formula; space group; case; functional; remark; result
amorphous indium zinc oxide with an atomic In:Zn ratio of 1:2; -; "Zn atom (bonded to 4 O; 3.57 Å from the defect) at interstitial H (charge -1; as H on metal; nearest metals In at 1.8 Å, Zn at 1.9 Å, Zn at 2.1 Å, In at 2.9 Å and In at 2.9 Å)"; r²SCAN; "not checked against measurements; a learned potential made the glass; usually not the lowest form at this charge; without the cell's charged background, about 0.2 eV higher per unit of positive charge; with the core hole its sign may differ"; "initial-state ΔBE(Zn 1s) vs. the Zn mean in the defect-free film 0.12 eV; initial-state contribution to the Zn 1s binding energy shift, referenced to the same atom with no defect present -0.14 eV"
reaction MoO2Cl2* + Si* → MoO2Cl* + SiCl* on Si-terminated Mo3Si(110) precovered with 11.8 O per nm²; -; surface cell area 1.35 nm²; optB88-vdW//rev-vdW-DF2; "the same calculation in rev-vdW-DF2 missed its lab check on clean surfaces' barriers; the surface itself rearranges; the layer rearranges into a higher form than its reference, and a lower one may exist; it may split as it lands; the layer has a lower arrangement that the search missed; the barrier may be too high, as the path starts above the reactants' lowest state"; activation barrier from reactants adsorbed at infinite separation 3.69 eV
quartz-type GeO2; -; Ti_Ge, charge +1, spin 1/2, about C1 symmetry, nucleus: O with 1 Ge at 1.76 Å and 1 Ti at 1.76 Å, 2.88 Å from the atom with the most spin; DD-PBE0 on HSE06 geometries; a lower, rearranged state exists; "isotropic part of the ¹⁷O hyperfine tensor -2.86 MHz; axial component of the ¹⁷O hyperfine tensor, (A∥ − A_iso)/2 -3.75 MHz; e²qQ/h for ¹⁷O -4.71 MHz; spin-up minus spin-down electron count in the atom's Voronoi cell 0.020 electrons"
surface reaction Si3H8(ad) → SiH3SiHSiH3(ad) + H(ad) on the Si termination of C54-TiSi2(111) in the presence of 8.8 preadsorbed Br atoms per nm²; -; surface cell area 1.36 nm²; rev-vdW-DF2; "the layer has a lower arrangement that the search missed; the surface itself rearranges; counts from the reactant's rearranged layer; the top may be too high, as its layer is in a higher form than the reactant's; the search may have missed a lower arrangement of the layer; may include a further rebuilding of the surface; the layer is metastable"; "length of the breaking Si-H bond in the transition state 2.03 Å; modulus of the imaginary harmonic frequency of the transition structure on a rigid slab 826 cm^-1; net atomic Bader charges summed over the adsorbate in the transition state -0.29 e; ZPVE correction to the forward barrier height -0.06 eV"
bare GaN(10-10); -; reaction TiCl4 → TiCl3* + Cl* (dissociative adsorption), 0.99 nm² supercell; HSE06-D3(BJ)//r²SCAN+rVV10; "r2SCAN+rVV10 missed its lab check on barriers; a higher saddle may lie on the way; other bonds change too; the saddle covers only a later part of the step"; "forward energy barrier from the beginning of the minimum-energy path 0.05 eV; transition-state energy relative to the separated reactants -3.53 eV"
α-cristobalite SiO2(101) with 4.9 single silanols per nm²; -; "reaction Y-O-H* + TiCl4 → Y-O-TiCl3* + HCl (next cycle's ligand exchange; following O-H* + YCp3 → O-Y(C5H5)2* + CpH and then O-Y(C5H5)2* + H2O → O-Y(C5H5)(OH)* + CpH and then O-Y(C5H5)(OH)* + H2O → O-Y(OH)2* + CpH; the grafted Y is bonded to three O and one OH of the surface), 1.63 nm² cell"; r²SCAN+rVV10; "not checked against measurements; a surface group had already gained or lost an atom, unlike in the equation; the starting fragment isn't quite the equation's"; "ΔE_ads of the pre-reaction complex (negative when bound) -2.04 eV; reaction energy from separated reactants to separated products -1.01 eV; E_rxn at the preferred site among those considered (non-interacting reactants to non-interacting products) -1.17 eV; ΔE_rxn from separated reactants to products still adsorbed on the surface -1.43 eV; gaseous product desorption energy 0.42 eV"
amorphous Al3O3N; -; reaction Al-N + H2 → Al-H + H-N of one molecule with one Al-N bond, at one 1.85 Å bond picked as typical, with the attacked Al bonded to 2 O and 2 N, and the leaving N to 4 Al at angles of 85°, 107° and 125° to the bond; r²SCAN on r²SCAN+rVV10 geometries; "the same calculation in r2SCAN+rVV10 missed its lab check on reaction energies; a learned potential made the glass; other bonds change too; the search is unsure in glasses with a metal; the attacked bond doesn't fully break"; energy of the product minus that of the free molecule plus the empty glass 2.10 eV
the reaction SiH3Br* → SiH3* + Br* on Mo/Si-terminated tetragonal MoSi2(110); -; -; RPBE//rev-vdW-DF2; it probably has a faster way to split; "ETS − EIS, with the adsorbed reactant as initial state 0.12 eV; Ea,app (from the gas-phase reactant) -0.76 eV"
amorphous gallium zinc oxide with an atomic Ga:Zn ratio of 1:5; -; "O atom (bonded to 1 Ga and 3 Zn; 1.71 Å from the defect) at an O vacancy holding two H (charge +2; as one H on metal and a hydroxyl; the missing O was bonded to 4 Zn; nearest metals Zn at 1.9 Å, Zn at 2.0 Å, Zn at 2.4 Å, Zn at 2.7 Å and Zn at 3.5 Å)"; HSE06 on r²SCAN geometries; "such values missed their lab check; a learned potential made the glass"; ¹⁷O C_Q -3.49 MHz
TaN(001)/a-HfO2/TaN(001) (+4.8 O/nm²); -; "Ta atom (bonded to 2 O at 1.97 to 2.10 Å and 4 N at 2.00 to 2.16 Å; bonded to the added N; 0.6 Å outside the electrode's outer plane) at interstitial N (1.6 Å into the amorphous HfO2 from the electrode's outer plane) in a stack"; LAK ΔSCF on r²SCAN geometries; "atoms' shifts narrowly missed their lab check; one small model of the interface; the stack has a lower, rebuilt form; includes a wider rearrangement of the stack"; "Ta 4f binding-energy shift from gaseous TaF5 (Fermi-level reference for the solid, vacuum-level reference for the gas) -11.01 eV; EB(Ta 4f) − mean EB(Ta 4f, defect-free electrode interior) 0.77 eV"
cubic GaAs; -; V_As–Zn_Ga pair, total spin moment of 0 μB in the +2 charge state and 1 μB in the +1 charge state; DD-r²SCAN; "one charge is never the lowest (negative U); other motions may carry the capture; such barriers missed their lab check, and real ones can be far lower"; ΔEb for e⁻ capture (Marcus), initial charge state +2 0.10 eV
bare W(110); -; "N atom (in NH2; bonded to 2 H, and to 2 W of the surface; one of 2 alike) of the adsorbed product of the step N2H4 → NH2* + NH2* (N2H4 dissociates at its N-N bond), coverage 0.88 per nm²"; r²SCAN+rVV10; the product may have lower forms; "N-H bond length (min) 1.01 Å; longest N–H bond length 1.02 Å; adsorbate–surface N–W bond length 2.17 Å; height h above the top non-H atom of the adsorbate-free slab 1.8 Å"
hydroxylated (111)-oriented slab of bixbyite In2O3 with 3.4 bridged OH groups per nm²; -; "surface In atom (bonded to 5 O, and to N of the adsorbate; 1.1 Å below the adsorbate-free surface's top heavy atom; one of 2 alike) beside the adsorbed product of the step O-H* + Sn(NMe2)4 → O-Sn(NMe2)3* + HNMe2, adsorbate coverage of 0.56 per nm²"; r²SCAN ΔSCF on r²SCAN+rVV10 geometries; "its lab check passed, but had no case like this; its calibration, in a metal, may not carry over; the product may have lower forms"; In 3d5/2 BE (vs. E_vac of the adsorbate-free surface, one-point calibration to experiment) 448.16 eV
saddle point for O migration into the Al-terminated (100) surface of NiAl; -; O areal density 1.5 × 10¹⁴ cm⁻², lowest-energy subsurface site no deeper than 2.15 Å ↔ lowest-energy site at 2.15–4.3 Å depth; rev-vdW-DF2; -; "z(O) − z(top atoms of clean surface) -2.93 Å; shortest O–Al distance 1.74 Å; shortest O–Ni distance 2.00 Å; QTAIM charge of O -1.52 e"
cubic diamond (C); -; S_C, total spin moment of 1 μB in the +1 charge state and 0 μB in the 0 charge state; HISS; -; "mass-weighted atomic displacement between the relaxed +1 and 0 charge states 1.81 amu^½ Å; largest shift in atomic position between the relaxed +1 and 0 charge states 0.18 Å"
zincblende GaP; -; V_Ga–Te_P pair, charge +1, spin 3/2, about C3v symmetry, nucleus: P with 4 Ga at 2.36 to 2.37 Å, 3.79 Å from the atom with the most spin, mean of 3 alike; r²SCAN on HSE06 geometries; the ground state is unsure; spin-up minus spin-down electron count in the atom's Voronoi cell 0.051 electrons
AlN(10-10), with one NH2 on each top Al and one H on each top N; -; etch step *Al + *NH2 + HF(g) + NH3(g) → *Al-F + NH3(g) + NH3(g) (HF turning NH2 into NH3, with NH3 as the proton's relay), 0.93 nm² cell; HSE06-D3(BJ)//r²SCAN+rVV10; -; "calculated pre-reaction bandgap of the thin slab with surface states 4.92 eV; vacuum-aligned HOMO level of the starting slab -5.92 eV; pre-reaction lowest unoccupied energy level of the slab with respect to vacuum -1.00 eV; calculated gap between the highest occupied and lowest unoccupied levels of the thin slab, surface states included, after the step and loss of any gaseous product 4.92 eV; top of the slab's occupied states relative to vacuum at the end of the step, with any evolved gas removed -6.23 eV; E_LUMO of the reacted slab (E_vac = 0, any gas product removed) -1.31 eV"
non-crystalline InGaZnO4; -; "H atom (neighbours Zn at 1.64 Å (which has 3 O), In at 1.98 Å (5 O); nearest O at 2.70 and 2.76 Å) at an O vacancy holding one H (charge 0; as H on metal; the missing O was bonded to 3 In and 1 Zn; nearest metals Zn at 1.8 Å, In at 2.2 Å, In at 2.4 Å, In at 2.6 Å and Zn at 3.0 Å)"; LAK on r²SCAN geometries; "not checked against measurements; a learned potential made the glass; it may ionize in a larger cell; this form is never the stable one in HSE06"; "A_iso(¹H) 5.6 MHz; ¹H hyperfine interaction along the principal axis of weakest coupling 4.8 MHz; A_mid(¹H) (hyperfine principal value of intermediate magnitude) 5.0 MHz; principal hyperfine parameter Aii of ¹H (largest in magnitude) 7.1 MHz"
Mo; Im-3m; N-S pair (interstitial N and S on Mo's site), supercell of 108 sites, d_pair = 2.40 Å, no host neighbors in common, CN(N–Mo) = 5; PBEsol on rescaled r²SCAN geometries; "not checked against measurements; the interaction reaches far, so further shells and periodic images may matter"; Eb (positive if bound) 0.993 eV
baddeleyite-type HfO2; -; V_O–S_O pair, lowest-energy structure taken separately for each charge; HSE; not checked against measurements; "formation enthalpy change ΔHf of the defect (q = +2, EF = E_VBM) at -1.5% hydrostatic volumetric strain 156 meV; formation enthalpy change ΔHf of the defect (q = +2, EF = E_VBM) at +1.5% hydrostatic volumetric strain -170 meV; formation energy at -2% (001) biaxial strain relative to the unstrained crystal, charge state +2, Fermi level at the valence band maximum 203 meV; formation energy at +2% (001) biaxial strain relative to the unstrained crystal, charge state +2, Fermi level at the valence band maximum -354 meV; formation energy change ΔE_form at the VBM for defect charge +2 (uniaxial stress ∥ [100], -1% strain) 56 meV; formation energy change ΔE_form at the VBM for defect charge +2 (uniaxial stress ∥ [100], +1% strain) -54 meV"
Si3N4; P31c; α-Si3N4-type structure, in tension along [10-10], other stresses relaxed; r²SCAN; -; "[1-210] lateral strain at a longitudinal tensile strain of 15% -3.1 %; [1-210] lateral strain at a longitudinal tensile strain of 17.5% -3.3 %; [1-210] lateral strain at a longitudinal tensile strain of 18.8% -3.2 %"
Hf(NMe2)4 adsorbed on fluorinated MgO(111), with 13.1 bridging F per nm²; -; non-dissociative adsorption, θ = 1.09 nm⁻²; ωB97M-V//r²SCAN+rVV10; "not checked against measurements; a dense layer's value rather than a lone molecule's"; electronic adsorption energy ΔE_ads, exothermic negative -0.67 eV
amorphous In-Ga-Zn oxide (In:Ga:Zn = 2:3:1); -; "O atom (bonded to 2 In and 1 Zn; 3.97 Å from the defect) at an O vacancy holding two H (charge +2; as one H on metal and a hydroxyl; the missing O was bonded to 1 In and 2 Ga; nearest metals Ga at 1.9 Å, In at 1.9 Å, Ga at 3.1 Å, Ga at 3.2 Å and Ga at 3.6 Å)"; r²SCAN; "such values missed their lab check; a learned potential made the glass; includes a lasting rearrangement of the glass"; "¹⁷O C_Q 4.88 MHz; ηQ 0.71"
bixbyite Y2O3 exposing an adsorbate-free (111) plane; -; "O atom (in CH3O; bonded to C, and to 2 Y of the surface) of reacted MeOH (split into CH3O (on Y) and H (on O)), adsorbate coverage of 0.52 per nm²"; PBEsol ΔSCF on r²SCAN+rVV10 geometries; "its lab check passed, but had no case like this; other products may be lower"; "O 1s BE (vs. E_vac of the adsorbate-free surface, one-point calibration to experiment) 535.73 eV; O 1s CLS relative to the substrate component 1.68 eV"
one adsorbed Cr atom on an Hf(0001) substrate; -; -; GGA-PBEsol; -; "distance to the closest Hf atom at the energetically most favorable site 2.72 Å; Δz from the clean surface's topmost atom, at the most stable binding site 2.01 Å; magnitude of the adatom's Hirshfeld magnetic moment (spin only) at the lowest-energy site 3.73 μB; relative energy of the hcp site with respect to the fcc site 0.017 eV"
non-crystalline Ga2O3; -; "Ga atom (bonded to 4 O; 2.91 Å from the defect) at interstitial H (charge -1; as a hydroxyl; nearest metals Ga at 2.5 Å, Ga at 2.5 Å, Ga at 2.8 Å, Ga at 2.9 Å and Ga at 3.1 Å)"; r²SCAN; "such values missed their lab check; a learned potential made the glass; metals trap two of the electrons"; "⁷¹Ga C_Q -16.6 MHz; ηQ 0.89"
Ga dangling bond back-bonded to three N atoms near the interface of SiO2 on the polar faces of Al0.25Ga0.75N; -; 0.6 Å into the Al0.25Ga0.75N from interface 1, the metal face, (0001), of Al0.25Ga0.75N against SiO2, total charge 0, reaction: among the atoms of Ga-Cl + H2O, a step that breaks Al-Cl and forms Al-O; r²SCAN; "one path at one site in one model; may include a change elsewhere in the stack; the reactants have a lower arrangement; not checked against measurements"; IS energy vs. isolated neutral passivated site + H2O(g) -0.05 eV
the gas-phase protolysis SiI2(CH3)2 + HI → SiI3CH3 + CH4; -; -; r²SCAN-D4//ωB97X-D3(BJ); the same calculation in ωB97M-V missed its lab check on activation energies; activation enthalpy at 298 K relative to the separated reactants on the singlet surface 173.1 kJ mol⁻¹
reaction Si2H6* → 2 SiH3* on Si-terminated PtSi(011) (axes b < a < c) precovered with 3.8 CH3 per nm²; -; surface cell area 1.58 nm²; harmonic transition-state theory on rev-vdW-DF2; this method missed its lab check on clean surfaces' barriers; "decadic logarithm of the forward rate coefficient in s⁻¹ at 200 °C 5.2; decadic logarithm of the forward rate coefficient in s⁻¹ at 300 °C 6.4; decadic logarithm of the forward rate coefficient in s⁻¹ at 400 °C 7.2; log10 of the reverse reaction rate per site in s⁻¹ at unit coverages and 300 °C -5.2; base-10 logarithm of the reaction probability per incident gas molecule at 300 °C, if not blocked by the layer -5.2"
α-Al2O3; R-3c; H_i–Zn_Al pair, charge -1, spin 1/2, about C3 symmetry, nucleus: H with 1 Zn at 1.77 Å and 1 Al at 1.95 Å, part of the defect and with the most spin; HSE; this charge is never the stable one; "isotropic component of the ¹H hyperfine tensor 1363 MHz; T(¹H) (A∥ = A_iso + 2T) 6.20 MHz; spin-up minus spin-down electron count in the atom's Voronoi cell 0.634 electrons; net s-electron spin within the atom's projector augmented-wave sphere 0.355 electrons; p-projected spin magnetization within the atom's PAW sphere 0.001 electrons"
BOC(CH3)(CHC(CH3)(O))(a) fragmentation to acac(a) + B(a) on (100)-oriented rhodium; -; acac: acetylacetonate; harmonic transition-state theory on RPBE//rev-vdW-DF2; -; "decadic logarithm of the forward rate coefficient in s⁻¹ at 200 °C 1.0; decadic logarithm of the forward rate coefficient in s⁻¹ at 300 °C 3.1; decadic logarithm of the forward rate coefficient in s⁻¹ at 400 °C 4.6; log10 of the reverse reaction rate per site in s⁻¹ at unit coverages and 300 °C 4.8"
zinc-blende InP; F-43m; O on P's site next to a vacancy of In, charge -2, C3v symmetry, atom: the defect's O, with 3 In as neighbours; r²SCAN; the cell may be too small; "highest single-atom vibrational wavenumber with all other atoms frozen 401 cm^-1; second-highest vibrational wavenumber from the single-atom partial Hessian (all other atoms frozen) 400 cm^-1; lowest vibrational wavenumber from the single-atom partial Hessian (all other atoms frozen) 219 cm^-1"